First-principles data

MnFe2F6 (P42/mnm) by HSE => electronic permittivity 2.36, refractive index 1.54, birefringence 0.015, reflectance below the gap 0.045, electronic polarisability 8.41 Å³ per formula unit
CrMoO3 (R-3, no. 148) by r2SCAN+U and HSE06 => electronic permittivity 6.75, ionic permittivity 4.73, refractive index 2.60, birefringence 0.127, reflectance below the gap 0.197, electronic polarisability 8.47 Å³ per formula unit
MnV4Se8 (F-43m, no. 216) by r2SCAN and HSE06 => electronic permittivity 14.7, ionic permittivity 1.36, refractive index 3.83, birefringence 0.000, reflectance below the gap 0.343, electronic polarisability 54.0 Å³ per formula unit
SrSnF4 (P4/nmm, no. 129) by r2SCAN and r2SCAN+rVV10 => electronic permittivity 3.08, ionic permittivity 19.2, refractive index 1.76, birefringence 0.128, reflectance below the gap 0.075, electronic polarisability 8.99 Å³ per formula unit
Fe2AsP3 (Pm, no. 6) by HSE => electronic permittivity 15.3, refractive index 3.92, birefringence 0.079, reflectance below the gap 0.352, electronic polarisability 15.6 Å³ per formula unit
MnVO3 (P-1) by HSE => electronic permittivity 5.80, refractive index 2.41, birefringence 0.368, reflectance below the gap 0.171, electronic polarisability 7.79 Å³ per formula unit
YAM (YAM) by HSE => electronic permittivity 3.29, refractive index 1.81, birefringence 0.030, reflectance below the gap 0.084, electronic polarisability 20.9 Å³ per formula unit; vs measured: Y4Al2O9 (phase not stated): refractive index 1.76 (sputtered film, middle of transparent range)
Ca3BiP (Pnma) by HSE => electronic permittivity 8.45, refractive index 2.91, birefringence 0.067, reflectance below the gap 0.238, electronic polarisability 26.4 Å³ per formula unit